A surface Hf atom (bonded to 4 F and 4 O; 2.2 Å below the adsorbate-free surface's top heavy atom) beside intact adsorbed H2S on fluorinated (1̄11) surface of monoclinic HfO₂ with 18.3 F atoms per nm² (areal coverage of 0.76 per square nanometer) was studied in PBEsol ΔSCF on r2SCAN+rVV10 geometries (remark: its lab check passed, but had no case like this; the surface is metastable, as it has a lower form; a bond of the surface opens; less sure for a transition metal in a compound), where its Hf 4f7/2 CLS relative to the substrate component equals 0.95 eV.